DFT (r2SCAN) run on BaInGa [P6̄m2] finished: unscreened Drude plasma frequency ħω_p = 2.99 eV, minimum unscreened ħω_p over polarizations = 1.77 eV, lowest plasmon frequency = 9.97 eV, solar energy absorption of an opaque layer = 53 %, T_lum (film thickness 10 nm) = 44 %, hyperbolic bandwidth = 0.00 eV
r2SCAN+rVV10 run on RbTbGeBr₆ [P312] finished: in-plane electron effective mass m*_ab = 1.4 mₑ, electron mass parallel to the c-axis = 1.6 mₑ